Simulation summary

grain boundary diffusion of Hf along the Σ5 (310)[001] symmetric tilt grain boundary in fcc Cu / RPBE (remark: the same calculation in r2SCAN missed its lab check) / segregation energy referenced to the solute's lowest-energy site in bulk Cu (negative values favor segregation): -1.25 eV